DFT results

RS-DDH predicts that neutral antisite arsenic on the phosphorus sublattice (next to 4 Al) in Al$_7$InP$_2$As$_6$ [Pm, #6] (32-atom simulation cell) has a theoretical widest band gap in the vicinity of the Fermi level of 2.100 eV and a theoretical E$_{gap}$ (HOMO-LUMO) of 2.100 eV.
HSE06 hybrid DFT predicts that a silicon dopant on an antimony site in BiLi$_2$SbTe$_4$ [P2/m, #10] (1/4 substitution) has a theoretical widest band gap in the vicinity of the Fermi level of 0.920 eV and a theoretical E$_{gap}$ (HOMO-LUMO) of 0.000 eV.
r2SCAN meta-GGA predicts that a lead dopant on an aluminum site in AlScY$_2$N$_4$ [I-4, #82] (1/4 substitution) has a theoretical widest band gap in the vicinity of the Fermi level of 0.913 eV and a theoretical E$_{gap}$ (HOMO-LUMO) of 0.000 eV.
HSE06 hybrid DFT predicts that a neutral oxygen vacancy in AgRb$_5$O$_2$Te [P4/mmm, #123] (36-atom simulation cell) (remark: doubtful) has a theoretical widest band gap in the vicinity of the Fermi level of 1.172 eV.